Pca2₁ HfO2 with 12.5% Tm on cation sites, compensated by vacancies on 3.12% of O sites, cell relaxed to zero stress, single Hf28Tm4O62 SQS, lowest-energy polarization inversion path found with no imposed uniformity, 32 f.u.; r²SCAN+rVV10 (remark: 4f levels left out); volume per cation at the transition state 33.68 Å^3; computed E_g (at the transition state) 4.53 eV
Hf0.5Zr0.5O2 in the polar orthorhombic Pca2_1 structure with Al replacing 6.25% and Ti replacing 3.12% of the cations, charge-balanced by vacancies on 1.56% of the O sites, cell relaxed to zero stress, single Zr15Hf14Al2TiO63 SQS, all units switched together via the tetragonal structure; r²SCAN+rVV10 (remark: the tetragonal structure is distorted); volume per cation at the transition state 33.28 Å^3; computed E_g (at the transition state) 3.50 eV
polar orthorhombic (Pca21) Hf0.5Zr0.5O2 with Be on 3.12% of the cation sites and compensating vacancies on 1.56% of the O sites, (111) film at -2% biaxial strain, one quasi-random Zr16Hf15BeO63 cell, lowest unconstrained path found for polarization reversal in 32 formula units; r²SCAN+rVV10; volume per cation at the transition state 32.93 Å^3; computed E_g (at the transition state) 4.36 eV
orthorhombic Pca2₁ Hf0.5Zr0.5O2, (011) film, ε_xx = ε_yy = +3%, single SQS cell (Hf16Zr16O64), lowest unconstrained switching pathway found, 32 f.u. switched; r²SCAN+rVV10; volume per cation at the transition state 34.51 Å^3; computed E_g (at the transition state) 4.46 eV
antipolar Pbca-HfO2 with 6.25% of the host cations replaced by yttrium and 6.25% by tantalum, lattice-matched to the polar phase's (001) plane under -2% biaxial strain, own minimum-energy orientation, cation disorder from a single Hf28Y2Ta2O64 SQS; r²SCAN+rVV10; unit-cell volume per cation site 33.10 Å^3; in-plane film stress, averaged over the two in-plane directions (tensile > 0) 0.3 GPa
wurtzite Al0.75Sc0.25N with Ti on 8.33% of the cation sites and C on 8.33% of the anion sites, stress-free, one quasi-random Al32Sc12Ti4C4N44 cell, lowest unconstrained path found for polarization reversal in 48 formula units; r²SCAN+rVV10; volume per cation at the transition state 23.04 Å^3; (c/a)_TS 1.501; computed E_g (at the transition state) 2.56 eV
layered hexagonal phase of AlN containing zinc at 16.7% and titanium at 16.7% of the cation sites, constrained to stay flat, epitaxially strained to the (0001) plane of the wurtzite phase at -3% biaxial strain, single Al32Zn8Ti8N48 SQS; r²SCAN+rVV10; unit-cell volume per cation site 19.40 Å^3; c/a axial ratio 1.551; in-plane film stress, averaged over the two in-plane directions (tensile > 0) -47.9 GPa
wurtzite-type Zn0.67Mg0.33O containing In at 4.17% of cation sites and charge-balancing cation vacancies at 2.08% of cation sites, cell and ions relaxed to zero stress, single Zn29Mg16In2O48 SQS cell; r²SCAN+rVV10; unit-cell volume per cation site 23.61 Å^3; c/a axial ratio 1.556; average internal structural parameter u 0.3944
wurtzite-type AlN containing Si at 6.25% of cation sites and charge-balancing cation vacancies at 2.08% of cation sites, (0001) thin film, in-plane biaxial strain -1%, one Al44Si3N48 quasirandom supercell, homogeneous ferroelectric switching along the path through the planar h-BN-like configuration; r²SCAN+rVV10; volume per cation at the transition state 18.26 Å^3; (c/a)_TS 1.466; computed E_g (at the transition state) 3.95 eV
ZrO2 in the tetragonal P42/nmc structure with V replacing 3.12% of the cations and N replacing 1.56% of the anions, cell and ions relaxed to zero stress, single Zr31VO63N SQS cell; r²SCAN+rVV10; unit-cell volume per cation site 33.53 Å^3
B/Lu co-doped rocksalt AlN with 16.7% B and 16.7% Lu on the cation sites, cell and ions relaxed to zero stress, single Al32B8Lu8N48 SQS cell; r²SCAN+rVV10; unit-cell volume per cation site 18.91 Å^3
polar orthorhombic (Pca21) Hf0.25Zr0.75O2 with Y on 6.25% of the cation sites and compensating vacancies on 1.56% of the O sites, stress-free, one quasi-random Zr23Hf7Y2O63 cell, lowest unconstrained path found for polarization reversal in 32 formula units; r²SCAN+rVV10; volume per cation at the transition state 34.04 Å^3; computed E_g (at the transition state) 4.20 eV
Y,P-codoped polar orthorhombic HfO2 (Pca2₁) with 6.25% Y and 6.25% P on the cation sites, stress-free, single Hf28Y2P2O64 special quasirandom structure, collective polarization reversal through the Pbcm intermediate with oxygen crossing the cation planes; r²SCAN+rVV10; volume per cation at the transition state 33.36 Å^3; computed E_g (at the transition state) 2.80 eV
polar orthorhombic (Pca21) Hf0.5Zr0.5O2 with Sn on 6.25% of the cation sites, (111) film at -2% biaxial strain, one quasi-random Hf15Zr15Sn2O64 cell; r²SCAN+rVV10; unit-cell volume per cation site 32.70 Å^3; mean anion polar displacement (fluorite reference) 0.298 Å; in-plane film stress, averaged over the two in-plane directions (tensile > 0) -8.6 GPa
antipolar orthorhombic (Pbca) ZrO2 with Y on 3.12% of the cation sites and Cl on 1.56% of the anion sites, stress-free, one quasi-random Zr31YO63Cl cell; r²SCAN+rVV10; unit-cell volume per cation site 34.11 Å^3
wurtzite Zn0.67Mg0.33O with Ge on 4.17% of the cation sites and compensating vacancies on 4.17% of the cation sites, stress-free, one quasi-random Zn28Mg16Ge2O48 cell, lowest unconstrained path found for polarization reversal in 48 formula units; r²SCAN+rVV10; volume per cation at the transition state 22.51 Å^3; (c/a)_TS 1.365; computed E_g (at the transition state) 1.84 eV
polar o-phase (Pca21) HfO2 containing uncompensated O vacancies at a site concentration of 3.12%, (001)-oriented film under -2% in-plane biaxial strain, Hf32O62 cell, homogeneous polarization reversal in which the polar layers become spacers and the spacers become polar; r²SCAN+rVV10; volume per cation at the transition state 32.14 Å^3; computed E_g (at the transition state) 1.70 eV
layered hexagonal phase of AlN containing beryllium at 25% and tin at 25% of the cation sites, constrained to stay flat, cell and ions relaxed to zero stress, single Al24Be12Sn12N48 SQS cell; r²SCAN+rVV10; unit-cell volume per cation site 21.16 Å^3; c/a axial ratio 1.408
Si/C co-doped Al0.75Sc0.25N (4.17% Si on metal sites, 4.17% C on anion sites) constrained to the flat-layered hexagonal geometry, cell and ions relaxed to zero stress, single Al34Sc12Si2C2N46 SQS cell; r²SCAN+rVV10; unit-cell volume per cation site 21.21 Å^3; c/a axial ratio 1.260
wurtzite AlN with Zn on 16.7% of the cation sites and Hf on 16.7% of the cation sites, (0001) film at -3% biaxial strain, one quasi-random Al32Zn8Hf8N48 cell, lowest unconstrained path found for polarization reversal in 48 formula units; r²SCAN+rVV10; volume per cation at the transition state 22.31 Å^3; (c/a)_TS 1.701; computed E_g (at the transition state) 2.45 eV
Pca2₁ Hf0.75Zr0.25O2 with 3.12% Ca on cation sites, compensated by vacancies on 1.56% of O sites, cell relaxed to zero stress, single Hf23Zr8CaO63 SQS, lowest-energy polarization inversion path found with no imposed uniformity, 32 f.u.; r²SCAN+rVV10; volume per cation at the transition state 33.43 Å^3; computed E_g (at the transition state) 4.40 eV
t-phase ZrO2 (space group P42/nmc) with 6.25 cation% Ba and 12.5 cation% Ta, cell and ions relaxed to zero stress, single Zr26Ta4Ba2O64 SQS cell; r²SCAN+rVV10 (remark: the tetragonal cell is distorted, and is tetragonal only on average); unit-cell volume per cation site 34.65 Å^3
antipolar orthorhombic (Pbca) ZrO2 with Ga on 6.25% of the cation sites and compensating vacancies on 1.56% of the O sites, clamped to the polar phase's (001) plane at 0% biaxial strain, in its own lowest orientation, one quasi-random Zr30Ga2O63 cell; r²SCAN+rVV10; unit-cell volume per cation site 33.38 Å^3; in-plane film stress, averaged over the two in-plane directions (tensile > 0) -0.4 GPa
halite-structured Al0.75Sc0.25N with a cation-site Be occupancy of 2.08% and an anion-site O occupancy of 2.08%, cell and ions relaxed to zero stress, single Al35Sc12BeN47O SQS cell; r²SCAN+rVV10; unit-cell volume per cation site 18.12 Å^3
polar Pca2₁ HfO2 with anion-site N at 3.12% and charge-compensating O vacancies at 1.56% of the O sites, (111)-oriented film under -2% in-plane biaxial strain, Hf32O61N2 cell, homogeneous polarization reversal in which the polar layers become spacers and the spacers become polar; r²SCAN+rVV10; volume per cation at the transition state 32.89 Å^3; computed E_g (at the transition state) 3.83 eV
orthorhombic Pca21 HfO2 in which Y atoms clustered next to one another take 12.5% of the metal sites and 3.12% of the O atoms are removed to balance the charge, Pbcm-mediated uniform switching, O displaced through the metal planes, Hf28Y4O62 supercell, no external stress; r²SCAN+rVV10; volume per cation at the transition state 33.33 Å^3; computed E_g (at the transition state) 3.77 eV
layered hexagonal phase of ZnO containing sodium at 8.33% and indium at 8.33% of the cation sites, constrained to stay flat, cell and ions relaxed to zero stress, single Zn40Na4In4O48 SQS cell; r²SCAN+rVV10; unit-cell volume per cation site 23.30 Å^3; c/a axial ratio 1.286
calcium and hafnium co-doped zinc blende Al0.75Sc0.25N, 8.33 at.% Ca and 8.33 at.% Hf on the cation sublattice, cell and ions relaxed to zero stress, single Al28Sc12Hf4Ca4N48 SQS cell; r²SCAN+rVV10; unit-cell volume per cation site 24.44 Å^3
polar orthorhombic (Pca21) HfO2 with Lu on 6.25% of the cation sites and compensating vacancies on 1.56% of the O sites, (111) film at 0% biaxial strain, one quasi-random Hf30Lu2O63 cell, uniform polarization reversal through the tetragonal structure; r²SCAN+rVV10; volume per cation at the transition state 33.28 Å^3; computed E_g (at the transition state) 4.27 eV
wz-GaN with a cation-site Cr concentration of 16.7%, cell relaxed to zero stress, single Ga40Cr8N48 SQS, lowest-energy polarization inversion path found with no imposed uniformity, 48 f.u.; r²SCAN+rVV10; volume per cation at the transition state 23.30 Å^3; (c/a)_TS 1.632; computed E_g (at the transition state) 0.16 eV
Y-doped rocksalt Zn0.67Mg0.33O with Y on 12.5% of cation sites and charge-compensating cation vacancies on 6.25%, cell and ions relaxed to zero stress, single Zn23Mg16Y6O48 SQS cell; r²SCAN+rVV10; unit-cell volume per cation site 20.24 Å^3
Pca2₁ ZrO2 with 6.25% In on cation sites, compensated by vacancies on 1.56% of O sites, biaxially strained (+2%) (111) film, single Zr30In2O63 SQS, coherent polarization reversal through the tetragonal structure; r²SCAN+rVV10; volume per cation at the transition state 34.62 Å^3; computed E_g (at the transition state) 3.96 eV